Compound	Case	Functional	Remark	Tail tilt ⟨θ⟩ from the surface normal [degrees]
unmodified tungsten (110)	ordered monolayer of the carboxylic acid C7H6O2 (R-COOH → RCOO* + ½ H2, R = phenyl), molecules packed at 4.04 per nm², 2 to a cell	rev-vdW-DF2	this kind of calculation missed its lab check; such tilts were far too large; a carboxylate has bent over, and binds through its carbon too; a ring has leant over, and binds through its carbons	40
unmodified ZrN (100) surface	ordered monolayer of the phosphonic acid C6H7O3P (R-PO(OH)2 → RPO3H* + ½ H2, R = phenyl), molecules packed at 3.82 per nm², 2 to a cell	rev-vdW-DF2	this kind of calculation missed its lab check; such tilts were far too large	35
unmodified platinum (111)	ordered monolayer of the thiol C12H23F3S (R-SH → RS* + ½ H2, R = 12,12,12-trifluorododecyl), molecules packed at 4.28 per nm², 2 to a cell	rev-vdW-DF2	this kind of calculation missed its lab check; such tilts were far too large	40
H–Si(110) (one H on each surface Si)	ordered monolayer of the alkene C8H8 (Si-H* + R-CH=CH2 → Si-CH2CH2R*, R = phenyl), molecules packed at 3.19 per nm², 2 to a cell	rev-vdW-DF2	this kind of calculation missed its lab check; such tilts were far too large	45
bare β-Ga2O3(010)	ordered monolayer of the amine C12H27N (R-NH2 → RNH2*, R = dodecyl), molecules packed at 2.91 per nm², 2 to a cell	rev-vdW-DF2	this kind of calculation missed its lab check; such tilts were far too large; includes a rearrangement of the surface	58.5
bare RuAl(110)	ordered monolayer of the sulfonic acid C8H18O3S (R-SO3H → RSO3* + ½ H2, R = octyl), 3.19 molecules per nm², 2 per cell	rev-vdW-DF2	this kind of calculation missed its lab check; r2SCAN+rVV10's magnetism here may be an artefact; such tilts were far too large	57